Relaxed structures from a DFT study of these cases:
- tricarbonyl(trimethylenemethane)ruthenium adsorbed on aminated monoclinic HfO2(001), with 3.8 bridging NH2 and 3.8 bridging OH per nm²
- the reaction N-H* + Ru(tmm)(CO)3 → N-Ru(CO)3(tmm·H)* (Ru(tmm)(CO)3 = tricarbonyl(trimethylenemethane)ruthenium) on aminated monoclinic HfO2(001), with 3.8 bridging NH2 and 3.8 bridging OH per nm²
- the reaction Ru(tmm)(CO)3 → Ru(tmm)(CO)2* + CO (Ru(tmm)(CO)3 = tricarbonyl(trimethylenemethane)ruthenium) on aminated monoclinic HfO2(001), with 3.8 bridging NH2 and 3.8 bridging OH per nm²
- the reaction O-H* + Ru(tmm)(CO)3 → O-Ru(CO)3(tmm·H)* (Ru(tmm)(CO)3 = tricarbonyl(trimethylenemethane)ruthenium) on aminated monoclinic HfO2(001), with 3.8 bridging NH2 and 3.8 bridging OH per nm²

They can include metastable forms and reference structures, such as a clean host or a free molecule. Learned potentials proposed many of the starting structures, and made any amorphous part.

A slab (C7H30Hf32N8O67Ru), relaxed in r2SCAN+rVV10 with the first 40 atoms held:
145
Lattice="10.179 0 0 0 10.3684 0 0 0 32.5" pbc="T T F"
H 4.284 1.05 6.001
H 9.374 1.047 6
H 4.287 6.232 6
H 9.374 6.232 6.001
H 3.098 2.048 6.49
H 8.188 2.046 6.488
H 3.101 7.232 6.486
H 8.187 7.23 6.488
N 3.767 1.36 6.815
N 8.857 1.359 6.814
N 3.769 6.544 6.813
N 8.856 6.543 6.814
O 4.429 3.962 7.258
O 9.518 3.962 7.258
O 4.428 9.146 7.258
O 9.518 9.146 7.258
H 0.518 0.019 7.366
H 5.608 0.019 7.366
H 0.519 5.203 7.366
H 5.607 5.203 7.37
O 1.145 0.739 7.639
O 6.234 0.739 7.64
O 1.146 5.924 7.638
O 6.234 5.924 7.642
Hf 2.993 4.974 8.156
Hf 8.082 4.974 8.157
Hf 2.992 10.158 8.157
Hf 8.082 10.158 8.157
Hf 5.071 2.412 8.382
Hf 10.161 2.412 8.382
Hf 5.071 7.597 8.382
Hf 10.16 7.596 8.382
O 1.775 3.385 8.637
O 6.864 3.384 8.637
O 1.775 8.568 8.637
O 6.864 8.569 8.637
O 3.574 1.24 9.471
O 8.664 1.239 9.47
O 3.574 6.424 9.47
O 8.663 6.423 9.471
O 4.039 3.897 9.774
O 9.127 3.897 9.774
O 4.039 9.082 9.774
O 9.127 9.081 9.776
O 0.782 1.689 10.327
O 5.873 1.688 10.327
O 0.782 6.873 10.327
O 5.872 6.874 10.328
Hf 2.464 2.775 10.656
Hf 7.553 2.776 10.657
Hf 2.464 7.959 10.656
Hf 7.552 7.961 10.659
Hf 4.7 0.222 11.11
Hf 9.788 0.223 11.11
Hf 4.698 5.407 11.109
Hf 9.786 5.407 11.11
O 1.318 4.299 11.368
O 6.408 4.298 11.37
O 1.321 9.484 11.367
O 6.411 9.483 11.373
O 3.13 1.332 12.045
O 8.217 1.333 12.048
O 3.128 6.517 12.046
O 8.216 6.518 12.048
O 3.622 3.839 12.329
O 8.712 3.84 12.331
O 3.626 9.023 12.331
O 8.715 9.025 12.337
O 0.342 0.87 13.012
O 5.431 0.869 13.016
O 0.339 6.055 13.013
O 5.43 6.055 13.013
Hf 2.055 4.95 13.265
Hf 7.145 4.949 13.27
Hf 2.057 10.132 13.267
Hf 7.149 10.134 13.276
Hf 4.285 2.4 13.718
Hf 9.373 2.398 13.72
Hf 4.291 7.587 13.72
Hf 9.375 7.586 13.724
O 0.888 3.47 14.033
O 5.977 3.471 14.037
O 0.898 8.642 14.027
O 5.988 8.649 14.037
O 2.709 1.277 14.606
O 7.797 1.278 14.616
O 2.713 6.462 14.61
O 7.797 6.461 14.615
O 3.184 3.94 14.898
O 8.274 3.938 14.901
O 3.192 9.126 14.9
O 8.282 9.13 14.918
O 10.047 1.816 15.742
O 4.949 1.821 15.751
O 4.965 6.998 15.754
O 10.055 6.989 15.751
Hf 1.673 2.756 15.975
Hf 6.76 2.755 15.987
Hf 1.681 7.932 15.976
Hf 6.771 7.943 15.99
Hf 3.752 0.212 16.229
Hf 3.751 5.395 16.223
Hf 8.839 5.391 16.229
Hf 8.838 0.223 16.253
O 0.522 4.443 16.703
O 5.609 4.452 16.702
O 0.524 9.615 16.672
O 5.609 9.627 16.69
H 1.147 10.341 16.947
H 1.146 5.162 16.99
H 6.234 5.17 16.991
H 6.224 10.352 16.99
O 2.286 1.208 17.117
O 7.368 1.216 17.132
O 2.315 6.399 17.14
O 7.409 6.408 17.144
N 2.976 8.994 17.549
N 2.984 3.807 17.551
N 8.068 3.814 17.558
N 8.067 9.007 17.575
H 3.674 3.132 17.858
H 8.728 3.116 17.88
H 3.647 8.303 17.866
H 8.724 8.307 17.899
H 2.476 4.112 18.374
H 7.54 4.113 18.37
H 2.442 9.277 18.363
H 7.539 9.315 18.384
O 9.974 1.24 18.81
O 4.499 1.099 19.157
C 0.665 1.126 19.55
C 3.542 1.027 19.784
H 0.981 8.586 20.524
H 2.806 8.499 20.705
Ru 1.994 0.872 20.894
C 1.88 8.996 20.968
C 2.019 2.687 21.497
O 2.031 3.767 21.874
H 9.842 10.038 22.026
C 1.789 9.659 22.232
C 0.592 0.045 22.436
H 3.941 9.83 22.441
C 2.991 10.298 22.669
H 0.507 0.66 23.323
H 2.962 0.541 23.561

A slab (C7H30Hf32N8O67Ru), relaxed in r2SCAN+rVV10 with the first 40 atoms held:
145
Lattice="10.179 0 0 0 10.3684 0 0 0 32.5" pbc="T T F"
H 4.284 1.05 6.001
H 9.374 1.047 6
H 4.287 6.232 6
H 9.374 6.232 6.001
H 3.098 2.048 6.49
H 8.188 2.046 6.488
H 3.101 7.232 6.486
H 8.187 7.23 6.488
N 3.767 1.36 6.815
N 8.857 1.359 6.814
N 3.769 6.544 6.813
N 8.856 6.543 6.814
O 4.429 3.962 7.258
O 9.518 3.962 7.258
O 4.428 9.146 7.258
O 9.518 9.146 7.258
H 0.518 0.019 7.366
H 5.608 0.019 7.366
H 0.519 5.203 7.366
H 5.607 5.203 7.37
O 1.145 0.739 7.639
O 6.234 0.739 7.64
O 1.146 5.924 7.638
O 6.234 5.924 7.642
Hf 2.993 4.974 8.156
Hf 8.082 4.974 8.157
Hf 2.992 10.158 8.157
Hf 8.082 10.158 8.157
Hf 5.071 2.412 8.382
Hf 10.161 2.412 8.382
Hf 5.071 7.597 8.382
Hf 10.16 7.596 8.382
O 1.775 3.385 8.637
O 6.864 3.384 8.637
O 1.775 8.568 8.637
O 6.864 8.569 8.637
O 3.574 1.24 9.471
O 8.664 1.239 9.47
O 3.574 6.424 9.47
O 8.663 6.423 9.471
O 4.037 3.899 9.774
O 9.13 3.896 9.774
O 4.035 9.08 9.777
O 9.13 9.081 9.774
O 0.787 1.685 10.321
O 5.869 1.694 10.332
O 0.785 6.869 10.322
O 5.867 6.882 10.331
Hf 2.462 2.778 10.655
Hf 7.553 2.777 10.657
Hf 2.461 7.961 10.661
Hf 7.555 7.959 10.654
Hf 4.698 0.22 11.109
Hf 9.791 0.225 11.109
Hf 4.697 5.409 11.108
Hf 9.788 5.407 11.111
O 1.313 4.29 11.381
O 6.418 4.317 11.35
O 1.319 9.479 11.381
O 6.413 9.485 11.362
O 3.127 1.336 12.049
O 8.222 1.334 12.044
O 3.128 6.521 12.049
O 8.218 6.52 12.047
O 3.619 3.843 12.327
O 8.716 3.845 12.335
O 3.624 9.025 12.344
O 8.718 9.028 12.33
O 5.418 0.844 13.012
O 0.355 0.888 13.005
O 5.421 6.041 13.024
O 0.354 6.072 13.001
Hf 7.138 4.941 13.263
Hf 2.066 4.959 13.275
Hf 2.063 10.137 13.285
Hf 7.142 10.125 13.264
Hf 4.273 2.39 13.706
Hf 9.381 2.4 13.72
Hf 4.293 7.591 13.732
Hf 9.38 7.59 13.711
O 6.006 3.405 13.959
O 6.004 8.625 14.025
O 0.891 8.664 14.048
O 0.87 3.513 14.067
O 2.698 1.287 14.625
O 7.801 1.266 14.597
O 2.719 6.471 14.622
O 7.809 6.452 14.606
O 8.258 3.932 14.913
O 3.194 3.952 14.906
O 3.196 9.142 14.93
O 8.283 9.116 14.909
O 4.961 1.802 15.703
O 10.049 1.807 15.728
O 10.058 6.969 15.722
O 4.964 7.012 15.765
Hf 6.748 2.714 15.926
Hf 1.666 2.758 15.985
Hf 1.68 7.95 15.994
Hf 6.776 7.934 15.993
Hf 8.843 0.211 16.232
Hf 8.848 5.412 16.198
Hf 3.747 0.227 16.288
Hf 3.748 5.415 16.252
O 5.639 4.437 16.517
O 5.624 9.618 16.65
O 0.511 9.617 16.711
O 0.477 4.443 16.799
H 6.241 5.103 16.924
H 1.129 5.175 17.015
H 1.133 10.345 16.996
H 6.223 10.325 16.996
O 2.247 1.213 17.131
O 7.411 1.237 17.116
O 2.254 6.387 17.129
O 7.462 6.399 17.146
N 2.965 3.805 17.537
O 7.998 3.78 17.472
N 2.979 8.986 17.576
N 8.055 9.011 17.571
H 3.625 3.103 17.846
H 3.654 8.3 17.896
H 8.715 8.325 17.917
H 2.508 4.143 18.377
H 2.463 9.283 18.397
H 7.525 9.33 18.375
O 4.822 1.243 18.618
H 10.023 3.802 18.635
C 8 3.644 18.778
O 4.839 5.841 18.866
C 5.449 2.107 19.085
N 9.235 3.688 19.27
C 5.437 4.939 19.289
Ru 6.339 3.462 20.016
H 9.383 3.626 20.261
C 7.261 2.097 21.538
H 8.346 2.082 21.546
H 6.787 1.127 21.628
C 7.22 4.496 21.8
H 8.303 4.547 21.835
C 5.165 3.235 21.95
H 4.635 2.294 22.028
C 6.584 3.241 22.074
H 6.712 5.408 22.091
H 4.612 4.123 22.231

A slab (C7H30Hf32N8O67Ru), relaxed in r2SCAN+rVV10 with the first 40 atoms held:
145
Lattice="10.179 0 0 0 10.3684 0 0 0 32.5" pbc="T T F"
H 4.284 1.05 6.001
H 9.374 1.047 6
H 4.287 6.232 6
H 9.374 6.232 6.001
H 3.098 2.048 6.49
H 8.188 2.046 6.488
H 3.101 7.232 6.486
H 8.187 7.23 6.488
N 3.767 1.36 6.815
N 8.857 1.359 6.814
N 3.769 6.544 6.813
N 8.856 6.543 6.814
O 4.429 3.962 7.258
O 9.518 3.962 7.258
O 4.428 9.146 7.258
O 9.518 9.146 7.258
H 0.518 0.019 7.366
H 5.608 0.019 7.366
H 0.519 5.203 7.366
H 5.607 5.203 7.37
O 1.145 0.739 7.639
O 6.234 0.739 7.64
O 1.146 5.924 7.638
O 6.234 5.924 7.642
Hf 2.993 4.974 8.156
Hf 8.082 4.974 8.157
Hf 2.992 10.158 8.157
Hf 8.082 10.158 8.157
Hf 5.071 2.412 8.382
Hf 10.161 2.412 8.382
Hf 5.071 7.597 8.382
Hf 10.16 7.596 8.382
O 1.775 3.385 8.637
O 6.864 3.384 8.637
O 1.775 8.568 8.637
O 6.864 8.569 8.637
O 3.574 1.24 9.471
O 8.664 1.239 9.47
O 3.574 6.424 9.47
O 8.663 6.423 9.471
O 4.038 3.897 9.774
O 9.129 3.897 9.772
O 4.037 9.082 9.776
O 9.129 9.081 9.774
O 0.783 1.689 10.328
O 5.871 1.69 10.328
O 0.782 6.874 10.327
O 5.871 6.875 10.328
Hf 2.464 2.776 10.657
Hf 7.554 2.775 10.655
Hf 2.462 7.961 10.658
Hf 7.553 7.96 10.656
Hf 4.697 0.224 11.111
Hf 9.791 0.221 11.112
Hf 4.696 5.408 11.109
Hf 9.787 5.407 11.109
O 1.32 4.3 11.367
O 6.408 4.3 11.365
O 1.322 9.483 11.374
O 6.411 9.486 11.365
O 3.127 1.333 12.05
O 8.219 1.332 12.046
O 3.126 6.519 12.047
O 8.218 6.518 12.045
O 3.623 3.839 12.33
O 8.712 3.839 12.324
O 3.625 9.026 12.338
O 8.717 9.023 12.331
O 0.342 0.867 13.018
O 5.43 0.868 13.013
O 0.34 6.054 13.013
O 5.426 6.052 13.013
Hf 2.057 4.95 13.267
Hf 7.145 4.95 13.262
Hf 2.063 10.137 13.28
Hf 7.144 10.129 13.267
Hf 4.286 2.399 13.723
Hf 9.372 2.4 13.715
Hf 4.286 7.588 13.724
Hf 9.383 7.589 13.72
O 0.888 3.467 14.027
O 5.979 3.469 14.031
O 0.902 8.65 14.037
O 5.992 8.635 14.019
O 2.711 1.28 14.621
O 7.792 1.275 14.61
O 2.708 6.464 14.613
O 7.804 6.461 14.608
O 3.183 3.941 14.899
O 8.275 3.942 14.888
O 3.198 9.136 14.924
O 8.28 9.123 14.9
O 4.958 1.823 15.747
O 10.033 1.824 15.747
O 4.969 6.986 15.747
O 10.055 7.003 15.754
Hf 1.663 2.759 15.977
Hf 6.771 2.752 15.974
Hf 1.682 7.947 15.991
Hf 6.773 7.93 15.975
Hf 8.836 0.211 16.228
Hf 3.752 5.394 16.223
Hf 8.843 5.397 16.217
Hf 3.747 0.232 16.27
O 5.619 9.612 16.645
O 5.615 4.441 16.702
O 0.526 4.458 16.69
O 0.514 9.635 16.689
H 1.15 5.178 16.977
H 6.241 5.161 16.986
H 6.229 10.326 16.965
H 1.134 10.363 16.976
O 2.254 1.222 17.129
O 7.395 1.219 17.14
O 2.322 6.406 17.141
O 7.407 6.397 17.141
N 8.092 3.806 17.528
N 2.981 3.819 17.56
N 2.966 9.005 17.573
N 8.067 8.999 17.558
H 8.776 3.118 17.817
H 3.626 3.104 17.875
H 3.633 8.314 17.898
H 8.734 8.31 17.883
H 2.436 4.106 18.365
H 7.565 4.058 18.355
H 2.445 9.312 18.386
H 7.538 9.298 18.37
O 4.715 1.047 18.647
H 5.057 4.68 19.343
C 5.261 1.594 19.498
H 6.713 5.174 19.971
O 8.972 2.027 20.149
C 5.791 4.626 20.138
C 7.88 2.217 20.431
Ru 6.057 2.534 20.941
H 3.427 3.632 20.857
C 5.35 4.419 21.481
C 4.198 3.584 21.617
C 5.965 1.105 22.208
H 7.335 4.695 22.309
C 6.391 4.179 22.431
H 3.874 3.297 22.609
O 5.89 0.277 22.993
H 6.121 3.911 23.445

A slab (C7H30Hf32N8O67Ru), relaxed in r2SCAN+rVV10 with the first 40 atoms held:
145
Lattice="10.179 0 0 0 10.3684 0 0 0 32.5" pbc="T T F"
H 4.284 1.05 6.001
H 9.374 1.047 6
H 4.287 6.232 6
H 9.374 6.232 6.001
H 3.098 2.048 6.49
H 8.188 2.046 6.488
H 3.101 7.232 6.486
H 8.187 7.23 6.488
N 3.767 1.36 6.815
N 8.857 1.359 6.814
N 3.769 6.544 6.813
N 8.856 6.543 6.814
O 4.429 3.962 7.258
O 9.518 3.962 7.258
O 4.428 9.146 7.258
O 9.518 9.146 7.258
H 0.518 0.019 7.366
H 5.608 0.019 7.366
H 0.519 5.203 7.366
H 5.607 5.203 7.37
O 1.145 0.739 7.639
O 6.234 0.739 7.64
O 1.146 5.924 7.638
O 6.234 5.924 7.642
Hf 2.993 4.974 8.156
Hf 8.082 4.974 8.157
Hf 2.992 10.158 8.157
Hf 8.082 10.158 8.157
Hf 5.071 2.412 8.382
Hf 10.161 2.412 8.382
Hf 5.071 7.597 8.382
Hf 10.16 7.596 8.382
O 1.775 3.385 8.637
O 6.864 3.384 8.637
O 1.775 8.568 8.637
O 6.864 8.569 8.637
O 3.574 1.24 9.471
O 8.664 1.239 9.47
O 3.574 6.424 9.47
O 8.663 6.423 9.471
O 4.038 3.898 9.775
O 9.126 3.895 9.78
O 4.038 9.081 9.776
O 9.128 9.08 9.775
O 0.786 1.687 10.32
O 5.872 1.69 10.327
O 0.785 6.869 10.324
O 5.871 6.875 10.327
Hf 2.463 2.777 10.655
Hf 7.552 2.776 10.66
Hf 2.463 7.96 10.657
Hf 7.551 7.962 10.657
Hf 4.702 0.221 11.111
Hf 9.79 0.225 11.106
Hf 4.697 5.409 11.109
Hf 9.785 5.409 11.113
O 1.31 4.289 11.378
O 6.409 4.301 11.37
O 1.322 9.484 11.368
O 6.414 9.486 11.371
O 3.13 1.334 12.047
O 8.221 1.334 12.043
O 3.132 6.521 12.046
O 8.215 6.522 12.048
O 3.617 3.844 12.331
O 3.629 9.026 12.336
O 8.718 9.031 12.335
O 8.709 3.847 12.354
O 0.352 0.883 13.002
O 5.432 0.868 13.012
O 0.345 6.067 13.001
O 5.433 6.055 13.011
Hf 7.14 4.947 13.273
Hf 2.053 4.951 13.272
Hf 2.057 10.128 13.274
Hf 7.156 10.142 13.276
Hf 4.265 2.39 13.71
Hf 9.386 2.393 13.729
Hf 4.294 7.586 13.723
Hf 9.378 7.592 13.715
O 5.971 3.463 14.025
O 0.904 8.636 14.02
O 6.001 8.642 14.029
O 0.869 3.509 14.068
O 2.693 1.274 14.613
O 7.804 1.285 14.603
O 2.724 6.456 14.609
O 7.815 6.451 14.612
O 3.181 3.931 14.909
O 3.196 9.121 14.911
O 8.296 9.138 14.927
O 8.251 3.93 14.958
O 4.942 1.814 15.711
O 10.055 1.81 15.718
O 10.067 6.957 15.725
O 4.981 6.98 15.753
Hf 6.715 2.743 15.959
Hf 1.665 2.757 16.013
Hf 1.695 7.927 15.976
Hf 6.768 7.967 15.975
Hf 3.752 5.383 16.234
Hf 8.863 5.4 16.212
Hf 3.732 0.217 16.254
Hf 8.847 0.245 16.283
O 0.524 9.58 16.634
O 5.616 4.428 16.718
O 5.594 9.62 16.659
O 0.484 4.439 16.774
H 6.239 5.133 17.02
H 1.124 5.15 17.046
H 1.105 10.281 17.018
H 6.205 10.351 16.953
O 2.292 1.224 17.138
O 7.299 1.217 17.063
O 2.312 6.39 17.134
O 7.444 6.422 17.131
N 2.982 3.819 17.572
O 8.026 3.83 17.613
N 2.966 8.993 17.561
N 8.018 9.008 17.568
H 3.633 3.115 17.904
H 3.642 8.314 17.891
H 8.721 8.362 17.909
H 2.462 4.128 18.385
H 2.45 9.304 18.377
H 7.509 9.337 18.382
O 9.664 0.927 18.521
H 7.767 5.927 18.768
C 7.86 3.897 18.921
O 5.066 1.313 18.956
C 8.872 1.41 19.235
C 6.059 1.681 19.424
N 7.898 5.136 19.409
Ru 7.634 2.322 20.248
H 7.737 5.249 20.394
H 9.161 4.156 21.835
C 8.991 3.085 21.855
C 6.6 3.402 21.939
H 9.873 2.48 22.027
H 6.708 4.482 21.972
C 7.535 1.188 22.229
H 5.605 3.041 22.171
C 7.724 2.595 22.316
H 8.383 0.534 22.385
H 6.559 0.775 22.45

A slab (C7H30Hf32N8O67Ru), relaxed in r2SCAN+rVV10 with the first 40 atoms held:
145
Lattice="10.179 0 0 0 10.3684 0 0 0 32.5" pbc="T T F"
H 4.284 1.05 6.001
H 9.374 1.047 6
H 4.287 6.232 6
H 9.374 6.232 6.001
H 3.098 2.048 6.49
H 8.188 2.046 6.488
H 3.101 7.232 6.486
H 8.187 7.23 6.488
N 3.767 1.36 6.815
N 8.857 1.359 6.814
N 3.769 6.544 6.813
N 8.856 6.543 6.814
O 4.429 3.962 7.258
O 9.518 3.962 7.258
O 4.428 9.146 7.258
O 9.518 9.146 7.258
H 0.518 0.019 7.366
H 5.608 0.019 7.366
H 0.519 5.203 7.366
H 5.607 5.203 7.37
O 1.145 0.739 7.639
O 6.234 0.739 7.64
O 1.146 5.924 7.638
O 6.234 5.924 7.642
Hf 2.993 4.974 8.156
Hf 8.082 4.974 8.157
Hf 2.992 10.158 8.157
Hf 8.082 10.158 8.157
Hf 5.071 2.412 8.382
Hf 10.161 2.412 8.382
Hf 5.071 7.597 8.382
Hf 10.16 7.596 8.382
O 1.775 3.385 8.637
O 6.864 3.384 8.637
O 1.775 8.568 8.637
O 6.864 8.569 8.637
O 3.574 1.24 9.471
O 8.664 1.239 9.47
O 3.574 6.424 9.47
O 8.663 6.423 9.471
O 4.038 3.898 9.774
O 9.128 3.897 9.774
O 4.039 9.082 9.774
O 9.127 9.081 9.776
O 0.782 1.689 10.327
O 5.873 1.689 10.327
O 0.782 6.873 10.327
O 5.871 6.874 10.328
Hf 2.464 2.776 10.656
Hf 7.554 2.776 10.657
Hf 2.464 7.959 10.656
Hf 7.552 7.961 10.659
Hf 4.7 0.222 11.11
Hf 9.787 0.223 11.11
Hf 4.698 5.407 11.109
Hf 9.786 5.407 11.11
O 1.318 4.298 11.369
O 6.408 4.298 11.37
O 1.32 9.484 11.366
O 6.411 9.483 11.374
O 3.13 1.332 12.045
O 8.216 1.333 12.048
O 3.127 6.516 12.046
O 8.216 6.518 12.048
O 3.622 3.839 12.329
O 8.712 3.839 12.331
O 3.626 9.022 12.329
O 8.714 9.025 12.338
O 0.341 0.87 13.011
O 5.431 0.868 13.017
O 0.338 6.054 13.014
O 5.43 6.054 13.013
Hf 2.054 4.949 13.266
Hf 7.145 4.948 13.27
Hf 2.056 10.131 13.265
Hf 7.15 10.135 13.277
Hf 4.284 2.4 13.718
Hf 9.374 2.398 13.721
Hf 4.292 7.587 13.72
Hf 9.374 7.586 13.725
O 0.889 3.47 14.034
O 5.976 3.47 14.035
O 0.897 8.641 14.025
O 5.988 8.649 14.038
O 2.706 1.277 14.606
O 7.799 1.279 14.617
O 2.713 6.46 14.61
O 7.796 6.462 14.615
O 3.183 3.939 14.898
O 8.274 3.939 14.9
O 3.191 9.125 14.894
O 8.283 9.131 14.921
O 4.948 1.822 15.75
O 10.048 1.816 15.742
O 4.964 6.999 15.755
O 10.055 6.988 15.751
Hf 1.674 2.754 15.978
Hf 6.758 2.755 15.985
Hf 1.682 7.93 15.973
Hf 6.77 7.944 15.992
Hf 3.751 0.21 16.224
Hf 3.751 5.393 16.224
Hf 8.838 5.391 16.228
Hf 8.838 0.225 16.258
O 0.521 4.442 16.702
O 5.61 4.453 16.7
O 0.525 9.612 16.67
O 5.607 9.629 16.691
H 1.148 10.336 16.949
H 1.145 5.161 16.99
H 6.234 5.171 16.99
H 6.225 10.357 16.984
O 2.294 1.208 17.123
O 7.358 1.214 17.13
O 2.315 6.398 17.141
O 7.409 6.41 17.145
N 2.98 8.992 17.54
N 2.984 3.807 17.554
N 8.067 3.813 17.556
N 8.066 9.008 17.579
H 3.667 3.126 17.866
H 8.729 3.117 17.878
H 3.652 8.303 17.858
H 8.72 8.306 17.902
H 2.473 4.112 18.374
H 7.538 4.109 18.369
H 2.448 9.279 18.353
H 7.535 9.316 18.386
O 9.911 1.213 18.753
O 4.383 1.093 19.367
C 0.549 1.014 19.535
C 3.399 0.926 19.928
H 0.847 8.376 20.197
H 2.657 8.283 20.488
C 1.71 8.742 20.742
Ru 1.79 0.616 20.922
C 1.741 2.339 21.751
H 9.593 9.642 21.761
C 1.529 9.261 22.062
O 1.703 3.354 22.277
C 0.309 9.978 22.27
H 3.661 9.427 22.423
C 2.692 9.858 22.641
H 0.159 0.122 23.212
H 2.598 10.365 23.593

A slab (C7H30Hf32N8O67Ru), relaxed in r2SCAN+rVV10 with the first 40 atoms held:
145
Lattice="10.179 0 0 0 10.3684 0 0 0 32.5" pbc="T T F"
H 4.284 1.05 6.001
H 9.374 1.047 6
H 4.287 6.232 6
H 9.374 6.232 6.001
H 3.098 2.048 6.49
H 8.188 2.046 6.488
H 3.101 7.232 6.486
H 8.187 7.23 6.488
N 3.767 1.36 6.815
N 8.857 1.359 6.814
N 3.769 6.544 6.813
N 8.856 6.543 6.814
O 4.429 3.962 7.258
O 9.518 3.962 7.258
O 4.428 9.146 7.258
O 9.518 9.146 7.258
H 0.518 0.019 7.366
H 5.608 0.019 7.366
H 0.519 5.203 7.366
H 5.607 5.203 7.37
O 1.145 0.739 7.639
O 6.234 0.739 7.64
O 1.146 5.924 7.638
O 6.234 5.924 7.642
Hf 2.993 4.974 8.156
Hf 8.082 4.974 8.157
Hf 2.992 10.158 8.157
Hf 8.082 10.158 8.157
Hf 5.071 2.412 8.382
Hf 10.161 2.412 8.382
Hf 5.071 7.597 8.382
Hf 10.16 7.596 8.382
O 1.775 3.385 8.637
O 6.864 3.384 8.637
O 1.775 8.568 8.637
O 6.864 8.569 8.637
O 3.574 1.24 9.471
O 8.664 1.239 9.47
O 3.574 6.424 9.47
O 8.663 6.423 9.471
O 4.038 3.898 9.774
O 9.128 3.897 9.774
O 4.037 9.082 9.776
O 9.128 9.081 9.774
O 0.784 1.689 10.327
O 5.872 1.69 10.327
O 0.783 6.873 10.326
O 5.871 6.875 10.328
Hf 2.464 2.776 10.657
Hf 7.553 2.775 10.656
Hf 2.463 7.96 10.658
Hf 7.553 7.96 10.657
Hf 4.698 0.223 11.11
Hf 9.79 0.222 11.11
Hf 4.696 5.408 11.11
Hf 9.787 5.407 11.11
O 1.318 4.298 11.371
O 6.408 4.299 11.368
O 1.321 9.483 11.373
O 6.411 9.485 11.367
O 3.128 1.333 12.048
O 8.219 1.332 12.044
O 3.127 6.519 12.048
O 8.217 6.517 12.046
O 3.623 3.84 12.331
O 8.712 3.84 12.329
O 3.625 9.025 12.337
O 8.716 9.023 12.331
O 0.342 0.87 13.015
O 5.431 0.87 13.012
O 0.341 6.056 13.013
O 5.428 6.055 13.013
Hf 2.056 4.949 13.27
Hf 7.145 4.95 13.265
Hf 2.06 10.135 13.276
Hf 7.147 10.133 13.268
Hf 4.283 2.399 13.721
Hf 9.376 2.401 13.718
Hf 4.287 7.587 13.724
Hf 9.381 7.588 13.721
O 0.888 3.471 14.037
O 5.978 3.47 14.033
O 0.898 8.65 14.037
O 5.988 8.643 14.027
O 2.708 1.279 14.616
O 7.799 1.278 14.606
O 2.708 6.462 14.614
O 7.802 6.463 14.61
O 3.184 3.939 14.902
O 8.274 3.941 14.898
O 3.193 9.13 14.917
O 8.282 9.127 14.901
O 4.958 1.818 15.742
O 10.04 1.821 15.751
O 4.966 6.991 15.751
O 10.055 6.998 15.754
Hf 1.671 2.756 15.988
Hf 6.763 2.757 15.974
Hf 1.682 7.943 15.99
Hf 6.77 7.935 15.977
Hf 8.843 0.213 16.23
Hf 3.75 5.392 16.229
Hf 8.841 5.397 16.223
Hf 3.749 0.224 16.252
O 5.611 4.445 16.702
O 0.52 4.453 16.702
O 0.521 9.628 16.689
O 5.613 9.618 16.672
H 6.236 10.343 16.948
H 1.144 5.17 16.991
H 6.235 5.163 16.991
H 1.135 10.352 16.99
O 2.281 1.218 17.133
O 7.375 1.209 17.117
O 2.319 6.409 17.144
O 7.406 6.402 17.141
N 2.979 3.816 17.558
N 8.073 3.81 17.551
N 2.978 9.008 17.574
N 8.066 8.998 17.553
H 3.639 3.118 17.88
H 8.764 3.135 17.857
H 3.636 8.31 17.899
H 8.735 8.306 17.871
H 2.453 4.114 18.371
H 7.566 4.113 18.374
H 2.451 9.317 18.383
H 7.532 9.282 18.366
O 4.899 1.238 18.835
O 9.611 1.125 19.129
C 5.777 1.143 19.568
C 8.66 1.065 19.767
H 6.138 8.624 20.606
H 7.967 8.561 20.756
Ru 7.127 0.928 20.899
C 7.04 9.053 21.025
C 7.146 2.755 21.465
O 7.156 3.844 21.816
H 4.829 10.094 22.099
C 6.963 9.743 22.275
H 9.117 9.944 22.441
C 5.761 0.121 22.484
C 8.166 0.037 22.675
H 5.686 0.755 23.358
H 8.145 0.668 23.555
